Q: What does PBEsol (partly with r²SCAN force constants) + T-matrix and Boltzmann transport give for the iron interstitial in β-trisilicon tetranitride [P6_3/m] (charge q = 0, 2S = 2, n_def = 1×10²⁰ cm⁻³) (remark: the same calculation in r2SCAN missed its lab check; leaves out scattering by the defect's spin or reorientation; this method makes the pure crystal's conductivity far too high; rough, as an atom is too loosely held to be harmonic)?
A: The mean inverse phonon lifetime at 2 THz from defect-induced force-constant changes alone is 1.4 ns⁻¹, the mean inverse phonon lifetime at 3 THz from defect-induced force-constant changes alone is 130 ns⁻¹, the mean inverse phonon lifetime at 4 THz from defect-induced force-constant changes alone is 37 ns⁻¹, the mean inverse phonon lifetime at 6 THz from defect-induced force-constant changes alone is 77 ns⁻¹, the mean inverse phonon lifetime at 8 THz from defect-induced force-constant changes alone is 170 ns⁻¹ and the mean inverse phonon lifetime at 12 THz from defect-induced force-constant changes alone is 130 ns⁻¹.

Q: What does r²SCAN + T-matrix and Boltzmann transport give for the silicon interstitial in corundum-type gallium sesquioxide (charge state +4, free-carrier scattering neglected, defect concentration 1 × 10²⁰ cm⁻³) (remark: this method missed its lab check on dopants that give free carriers; the defect's scattering is probably a little low)?
A: The mean inverse phonon lifetime at 1.5 THz from defect-induced force-constant changes alone is 13 ns⁻¹, the mean inverse phonon lifetime at 2 THz from defect-induced force-constant changes alone is 43 ns⁻¹, the mean inverse phonon lifetime at 3 THz from defect-induced force-constant changes alone is 270 ns⁻¹, the mean inverse phonon lifetime at 4 THz from defect-induced force-constant changes alone is 210 ns⁻¹, the mean inverse phonon lifetime at 6 THz from defect-induced force-constant changes alone is 200 ns⁻¹ and the mean inverse phonon lifetime at 8 THz from defect-induced force-constant changes alone is 260 ns⁻¹.

Q: What does r²SCAN + T-matrix and Boltzmann transport give for a substitutional arsenic impurity at the indium site in ZnInGaO4 (IGZO) [R3m] (ordered host, 1×10²⁰ defects per cm³ in charge state +2, excluding free-carrier scattering) (remark: this method missed its lab check on dopants that give free carriers; the defect's scattering is probably a little low; the real, disordered material conducts heat much less well)?
A: The mean inverse phonon lifetime at 0.5 THz from defect-induced force-constant changes alone is 0.022 ns⁻¹, the mean inverse phonon lifetime at 1 THz from defect-induced force-constant changes alone is 0.32 ns⁻¹, the mean inverse phonon lifetime at 1.5 THz from defect-induced force-constant changes alone is 1.6 ns⁻¹ and the mean inverse phonon lifetime at 2 THz from defect-induced force-constant changes alone is 4.9 ns⁻¹.

Task: estimate the HSE06 (partly with r²SCAN force constants) + T-matrix and Boltzmann transport result for the chromium interstitial in 3C-carborundum [F-43m] (defect charge +1, spin moment 5 μB, concentration 1·10²⁰ cm⁻³, neglecting scattering by free electrons and holes) (remark: the same calculation in r2SCAN missed its lab check on dopants that give free carriers; the defect's scattering is probably a little low; leaves out scattering by the defect's spin or reorientation).
Answer: mean inverse phonon lifetime at 2 THz from defect-induced force-constant changes alone 0.099 ns⁻¹, mean inverse phonon lifetime at 3 THz from defect-induced force-constant changes alone 0.58 ns⁻¹, mean inverse phonon lifetime at 4 THz from defect-induced force-constant changes alone 2.1 ns⁻¹, mean inverse phonon lifetime at 6 THz from defect-induced force-constant changes alone 14 ns⁻¹, mean inverse phonon lifetime at 8 THz from defect-induced force-constant changes alone 74 ns⁻¹ and mean inverse phonon lifetime at 12 THz from defect-induced force-constant changes alone 140 ns⁻¹

Task: estimate the r²SCAN + T-matrix and Boltzmann transport result for the platinum interstitial in cubic indium monophosphide [F-43m] (neutral defects at 1e20 cm⁻³) (remark: this method missed its lab check; rough, as an atom is too loosely held to be harmonic).
Answer: mean inverse phonon lifetime at 0.5 THz from defect-induced force-constant changes alone 1.0 ns⁻¹, mean inverse phonon lifetime at 1 THz from defect-induced force-constant changes alone 130 ns⁻¹, mean inverse phonon lifetime at 1.5 THz from defect-induced force-constant changes alone 91 ns⁻¹, mean inverse phonon lifetime at 2 THz from defect-induced force-constant changes alone 72 ns⁻¹ and mean inverse phonon lifetime at 3 THz from defect-induced force-constant changes alone 62 ns⁻¹

Task: estimate the r²SCAN + T-matrix and Boltzmann transport result for a substitutional arsenic impurity at the oxygen site in cubic diindium trioxide (defect charge +3, off-center As resembling an interstitial next to a vacancy, scattering by free carriers excluded, 1e20 defects per cm³) (remark: this method missed its lab check on dopants that give free carriers; the defect's scattering is probably a little low).
Answer: mean inverse phonon lifetime at 0.5 THz from defect-induced force-constant changes alone 0.31 ns⁻¹, mean inverse phonon lifetime at 1 THz from defect-induced force-constant changes alone 6.8 ns⁻¹, mean inverse phonon lifetime at 1.5 THz from defect-induced force-constant changes alone 84 ns⁻¹, mean inverse phonon lifetime at 2 THz from defect-induced force-constant changes alone 150 ns⁻¹, mean inverse phonon lifetime at 3 THz from defect-induced force-constant changes alone 170 ns⁻¹ and mean inverse phonon lifetime at 4 THz from defect-induced force-constant changes alone 150 ns⁻¹

Q: What does HSE06 (partly with r²SCAN force constants) + T-matrix and Boltzmann transport give for the nickel interstitial in wurtzite zinc monoxide (defect charge +2, spin moment 2 μB, concentration 1·10²⁰ cm⁻³, neglecting scattering by free electrons and holes) (remark: the same calculation in r2SCAN missed its lab check on dopants that give free carriers; the defect's scattering is probably a little low; leaves out scattering by the defect's spin or reorientation; the longest shear waves are probably too slow)?
A: The mean inverse phonon lifetime at 0.5 THz from defect-induced force-constant changes alone is 0.026 ns⁻¹ and the mean inverse phonon lifetime at 1 THz from defect-induced force-constant changes alone is 0.44 ns⁻¹.

Task: estimate the HSE06 (partly with r²SCAN force constants) + T-matrix and Boltzmann transport result for interstitial As in wurtzite BeO [P63mc] (charge +3, no free-carrier scattering, 1e20 defects/cm³) (remark: the same calculation in r2SCAN missed its lab check on dopants that give free carriers; the defect's scattering is probably a little low).
Answer: mean inverse phonon lifetime at 3 THz from defect-induced force-constant changes alone 3.0 ns⁻¹, mean inverse phonon lifetime at 4 THz from defect-induced force-constant changes alone 10 ns⁻¹, mean inverse phonon lifetime at 6 THz from defect-induced force-constant changes alone 100 ns⁻¹, mean inverse phonon lifetime at 8 THz from defect-induced force-constant changes alone 280 ns⁻¹, mean inverse phonon lifetime at 12 THz from defect-induced force-constant changes alone 250 ns⁻¹ and mean inverse phonon lifetime at 16 THz from defect-induced force-constant changes alone 300 ns⁻¹